First-principles data

With r²SCAN, we obtain for RuFeNiMgO<sub>6</sub> (R3, #146) a calculated band gap of 0.66 eV. Calculations on NbAuMnS<sub>4</sub> (P4/nmm, #129) with r2SCAN+rVV10 yield a V/N of 19.1 Å3/atom. With r2SCAN+rVV10, we obtain for MgV2Se4 (C2/m) a largest atomic magnetic moment of 1.86 Bohr magnetons, a net magnetization of 0.33 T and an energy of the lowest non-ferromagnetic order relative to the ferromagnetic state of 4 meV per magnetic atom. With r²SCAN, we obtain for HfCu<sub>2</sub>O<sub>5</sub> (C2/m, #12) a calculated band gap of 0.58 eV. Calculations on CuMoCa<sub>2</sub> (Pmma, #51) with r²SCAN yield a V/N of 24.9 Å3/atom. Calculations on MoNb<sub>2</sub>O<sub>7</sub> (C2/c, #15) with HSE06+D3 yield a calculated band gap of 0.78 eV. With PBEsol, we obtain for Fe7Co3Al10 (P2/m) a modulus of elasticity in shear of 114 GPa and a Young's modulus of 286 GPa. With r²SCAN, we obtain for Ti2Fe2Co2SnGe (P-4m2) a bulk modulus B of 165 GPa. Calculations on InScSb<sub>2</sub> (Pm, #6) with r2SCAN+rVV10 yield a V/N of 29.6 Å3/atom. With r²SCAN, we obtain for Al<sub>3</sub>Fe<sub>3</sub>Mn<sub>2</sub> (Immm, #71) a bulk modulus B of 118 GPa. Calculations on Ti<sub>3</sub>CuLa<sub>5</sub>O<sub>15</sub> (P3c1, #158) with r2SCAN+U yield a calculated minimum vertical gap between the valence and conduction bands of 1.46 eV. With r²SCAN, we obtain for Al<sub>4</sub>Fe<sub>16</sub>Ge<sub>3</sub>O<sub>32</sub> (P1, #1) a V/N of 10.4 Å3/atom.